DFT results

monoclinic O<sub>4</sub>SiSn (space group Pc); GGA-PBEsol; average bond length from Sn to its 4 closest atoms: 2.011 Å
triclinic GeMg<sub>4</sub>N<sub>8</sub>Si<sub>2</sub>Sn (space group P1); r2SCAN meta-GGA; average bond length from Sn to its 4 closest atoms: 2.043 Å